According to optB88-vdW, In2Ga2P3As in I-4m2 (remark: doubtful: it includes the strain energy of another functional's geometry) has a ΔE relative to the Cmm2 configuration of 12.25 meV atom⁻¹.

According to DFT (PBEsol), Co7Pt3Fe2 in C2/m has a calculated band gap of 0.00 eV.

According to PBEsol+DMFT, CuNd2O4 in I4/mmm (lattice fixed to that of Dy2CuO4) has a largest local d moment surviving at long times in the paramagnet of 0.170 μB, an instantaneous d-shell moment (maximum over sites) of 0.767 μB and a mass enhancement m*/m of 1.675.

According to HSE03, C14H20CuF12N2O2 in P2/c has a maximum spin magnetic moment on a single atom of 0.669 μB.

At the PET-OMat-S (machine-learned potential) level, CaRuCoO6 in P-31m shows an elastic constant C44 of 30.75 GPa, a ν_VRH of 0.327, a v_L (polycrystal) of 5.426 km/s, a polycrystalline transverse sound velocity of 2.749 km/s and a θ_D from elastic constants of 397.2 K.

At the DFT (PBEsol) level, La4NiPt3Sn2 in Cm (-1% biaxial strain in the (010) plane) shows an optical reflectivity at a wavelength of 589 nm of 50.97 %, a refractive index at a wavelength of 589 nm of 2.964, an extinction coefficient k at 589 nm of 2.909, a refractive index at a wavelength of 193 nm of 1.160 and an extinction coefficient k at 193 nm of 2.123.

According to rev-vdW-DF2, PdNiBaP4 in I-4m2 (uniaxial strain ε = -1% along [100]) has a N(E) within ~0.2 eV of E_F of 0.361 states/eV per atom.

At the AM05 level, Cd3MgO4 in Pmmm (-1.5% isotropic strain within the (001) plane) shows a volume of 12.0 A^3/atom.